Computed values

We ran rev-vdW-DF2 on the reaction Al(N(CH3)2)* + H* → Al* + HN(CH3)2* on Al-terminated Al3Ta(110) (remark: this method puts whole depositions too far uphill) and found that its ΔE of reaction with adsorbates at infinite separation is -0.33 eV.
When an O atom (neighbours Ga at 1.86 Å (which has 4 O), Ga at 1.91 Å (3 O), In at 2.13 Å (5 O); 2.87 Å from the defect) at an O vacancy (charge +1; the missing O was bonded to 2 Ga and 1 Zn; nearest metals Ga at 1.8 Å, Zn at 2.0 Å, In at 2.5 Å, Ga at 3.0 Å and Zn at 3.2 Å) in amorphous phase of In-Ga-Zn-O with 2:3:1 cation stoichiometry is calculated with r2SCAN (remark: not checked against measurements; a learned potential made the glass; it may ionize in a larger cell; this form is never the stable one in HSE06), the ¹⁷O a_iso is -100 MHz, the smallest-magnitude ¹⁷O A-tensor principal component is -91.0 MHz, the ¹⁷O hyperfine coupling Ayy (intermediate-magnitude principal value) is -91.0 MHz and the ¹⁷O hyperfine principal value (largest in magnitude) is -117 MHz.
When a Ga atom (neighbours O at 1.90, 1.92, 1.94 and 1.97 Å; H at 1.68 Å; nearest metal Ga at 3.11 Å; 1.68 Å from the defect) at an O vacancy holding two H (charge 0; as two H on metals; the missing O was bonded to 1 In and 2 Ga; nearest metals Ga at 1.8 Å, In at 2.1 Å, Ga at 2.9 Å, Ga at 3.0 Å and Ga at 3.3 Å) in amorphous In-Ga oxide (In:Ga = 1:1) is calculated with r2SCAN (remark: not checked against measurements; a learned potential made the glass; includes a lasting rearrangement of the glass; with the core hole its sign may differ), the Ga 1s binding energy shift in the initial-state approximation, relative to the Ga mean in the pristine film is -0.21 eV and the ΔEB(Ga 1s, initial state) with respect to the same site in the defect-free cell is -0.13 eV.
We ran transition-state theory on rev-vdW-DF2//r2SCAN+rVV10 on the reaction SiMe3(NMe2) → C5H14NSi* + H* (by C-H scission; SiMe3(NMe2) = (dimethylamino)trimethylsilane) on clean Ir(111) (1.02 nm² cell, gas at 10 Pa) (remark: this method missed its lab check on sticking probabilities; assumes that the H is carried off) and found that its log₁₀ of the net reaction rate per surface site (s⁻¹) at 150 °C, side reactions ignored is 4.3, its log₁₀ of the net reaction rate per surface site (s⁻¹) at 250 °C, side reactions ignored is 3.3, its log₁₀ of the net reaction rate per surface site (s⁻¹) at 350 °C, side reactions ignored is 2.3 and its log₁₀ of the net reaction rate per surface site (s⁻¹) at 450 °C, side reactions ignored is 1.6.
We ran r2SCAN + T-matrix and Boltzmann transport on interstitial O in zinc-blende aluminium phosphide (neutral, 1e20 defects/cm³) (remark: this method missed its lab check; may not be converged in the phonon mesh; rough, as an atom is too loosely held to be harmonic; its structure depends on the supercell's size) and found that its reduction in lattice thermal conductivity at 300 K is 44 % and its increase in thermal resistivity at 300 K is 7.4 m K/kW.
We ran HISS + one-dimensional multiphonon theory with HSE06 coupling on a C–Cu defect pair (C(Si)–Cu(i)) in diamond cubic silicon (Fd-3m, #227) (net spin 1 μB at charge 0 and 0 μB at charge -1, in a metastable form at charge 0) (remark: one charge is never the lowest (negative U); the pair isn't bound at some charges; one vibration describes it poorly; such values missed their lab check badly, and real capture can be far faster) and found that its electron capture cross section by direct multiphonon emission at 300 K for the defect in charge state 0 is 2e-14 cm².
When an isolated system of one neutral rubidium atom and one neutral iodine atom (lowest electronic state found) is calculated with scalar-relativistic r2SCAN, the energy of the next electron configuration found above the lowest at 0.4 Å separation is 0.67 eV, the energy of the next electron configuration found above the lowest at 0.5 Å separation is 0.21 eV, the energy of the next electron configuration found above the lowest at 0.6 Å separation is 0.49 eV, the energy of the next electron configuration found above the lowest at 0.7 Å separation is 0.79 eV, the energy of the next electron configuration found above the lowest at 0.8 Å separation is 0.74 eV and the energy of the next electron configuration found above the lowest at 0.9 Å separation is 0.70 eV.
We ran r2SCAN on C on Si's site near the interface of nitrided SiO2 on 4H-SiC(11-20) (3.7 Å into the 4H-SiC from interface 2, at a site bonded to 4 C) (remark: one site in one model; shallow levels aren't counted) and found that its lowest-energy charge state throughout the 4H-SiC gap is 0.00 e.
When the reaction 10/3 RuAl(s) + [RuF5]2(g) → 10/3 AlF3(s) + 16/3 Ru(s) is calculated with RPBE//rev-vdW-DF2 (remark: this method missed its lab check, putting depositions too far uphill), the ΔEel for the reaction is -20.86 eV, the ΔG_rxn (200 °C, each gas at 1 bar) is -19.27 eV, the ΔG_rxn (300 °C, each gas at 1 bar) is -18.97 eV and the ΔG_rxn (400 °C, each gas at 1 bar) is -18.65 eV.
When e + AlOF2 → F + AlOF+ + 2e (dissociative ionization, gas phase) is calculated with PBE0-D3(BJ)//ωB97X-D3(BJ) (remark: not checked against measurements), the thermodynamic energy threshold E_thr at 0 K is 15.11 eV.
We ran PBEsol on HSE06 geometries on Ti on Hf's site in monoclinic HfO2 (P21/c) (charge -1, spin 1/2, about C1 symmetry, nucleus: Ti with 7 O at 2.03 to 2.32 Å, part of the defect and with the most spin) (remark: transition-metal guests' couplings missed their lab check; much of the isotropic part may be the PAW potential's error; the orbital term is left out, and may be large) and found that its ⁴⁷Ti Fermi contact term a_iso is 32.7 MHz.
We ran PBE0-D3(BJ)//ωB97X-D3(BJ) on the gas-phase protolysis Pt(MeCp)(CH3)3 + HI → Pt(MeCp)(CH3)2I + CH4 (remark: the same calculation in ωB97M-V missed its lab check on activation energies) and found that its enthalpy of the singlet transition state for step 1 of 2 relative to the separated reactants at 298 K is 64.5 kJ mol⁻¹.